DFT results

compound	symmetry	case	functional	computed direct gap E_g,dir [eV]	strain energy [meV atom⁻¹]	shear stress τ [GPa]
Ag2O3	Fdd2	+2.25% shear strain between [010] and [001]	hybrid DFT (HSE06)	2.042	1.128	1.266